DFT results

| crystal | system | functional | remark | net s spin on the atom (in its PAW sphere) [electrons] | net p spin on the atom (in its PAW sphere) [electrons] | net d spin on the atom (in its PAW sphere) [electrons] |
|---|---|---|---|---|---|---|
| non-crystalline InGaZnO4 | In atom (neighbours O at 2.11, 2.14, 2.16, 2.20 and 2.27 Å; nearest metal In at 3.22 Å; 4.95 Å from the defect) at an O vacancy (charge +1; the missing O was bonded to 1 In, 1 Ga and 2 Zn; nearest metals Ga at 1.9 Å, Zn at 2.2 Å, Zn at 2.3 Å, In at 2.4 Å and Zn at 3.3 Å) | r2SCAN | a learned potential made the glass; it may ionize in a larger cell; this form is never the stable one in HSE06 | 0.007 | 0.002 | 0.000 |